Calculated properties

1. surface obtained by adding 6.8 HBr units per nm² to clean Si(100) with p(2×2) dimer buckling, recoil ejection of H from the surface, 4.032 eV primary knock-on atom H, 1.61 Å deeper than the outermost atom, 1 H–Si bond to the slab, directed along the normal toward vacuum, 1.18 nm² cell, 0 K, one simulation: r²SCAN molecular dynamics pull-back force on H at 31.17 fs 0.01 eV/Å